DFT results

According to GGA-PBEsol, dichromium nitride (Cr2N) [I4_1/amd, No. 141] has a mean density of states in a window of roughly ±0.2 eV centred on EF of 0.966 states/eV per atom.